DFT results

Within HSE06 ΔSCF on r2SCAN+rVV10 geometries, a W atom (bonded to 6 C) of intact adsorbed W(CO)6 on bare TiO₂ anatase (101) surface (areal coverage of 0.86 per square nanometer) (remark: its lab check passed, but had no case like this; its calibration, in a metal, may not carry over; less sure for a transition metal in a compound) is found to have a W 4f7/2 core ionization energy (relative to the vacuum level of the surface with no adsorbate, calibrated using one experimental peak) of 37.63 eV. Within RPBE ΔSCF on r2SCAN+rVV10 geometries, a surface W atom (bonded to 10 W, and to Ti and Br of the adsorbate; level with the adsorbate-free surface's top heavy atom; one of 4 alike) beside reacted TiBr4 (split into Br2Ti (on W) and 2 × Br (on W)) on clean W(110) (areal coverage of 0.88 per square nanometer) (remark: its lab check passed, but had no case like this; other products may be lower) is found to have a BE(W 4f7/2) relative to the Fermi edge with single-line experimental calibration of 31.11 eV and a W 4f7/2 core-level shift with respect to the substrate line of -0.28 eV.